Computed values

Formula; Space group; Method; Remark; ω_max(Γ) [cm^-1]
ZrTe₂S₆; C2/m, #12; PET-OMat-S+D3(BJ) (machine-learned potential); without LO-TO splitting; 308